First-principles data

formula  case  functional  remark  infrared intensity lost (per cell, as that of one line of the same height) [km/mol]
SiO₂(101) (α-cristobalite, 4.9 single silanols/nm²)  loss peak (mostly the O-H stretch of hydrogen-bonded OH bonded to Ge) in the infrared difference spectrum (after less before, reacting groups only, field normal to the surface, 20 cm-1 line width) of the step Ge-O-H* + Hf(NMe2)4 → Ge-O-Hf(NMe2)3* + HNMe2 (earlier: GeCl4 binds at O-H and loses Cl as HCl, then H2O replaces the grafted group's Cl with OH, releasing HCl (three times)), supercell cross-section 1.6 nm²  r²SCAN+rVV10  not checked against measurements; the product may have lower forms  71